PET-OMat-S+D3(BJ) (machine-learned potential) predicts that zinc-blende CdS in F-43m has a bulk modulus B of 58 GPa. Experimentally, CdS (P63mc) has a bulk modulus of 64.3 GPa.

PBEsol gives Co3FeY2B4 in C222, no. 21 (+1.2% strain applied along the [001] axis) a cell volume per atom of 11.6 A^3/atom.